Calculated properties

compound & symmetry & case & functional & density of states within about 0.4 eV of the Fermi level [states/eV per atom] \\
\hline
Ta$_3$Si$_3$C$_4$Ge$_2$ & P3m1 & at 20 GPa & DFT (r2SCAN) & 0.338 \\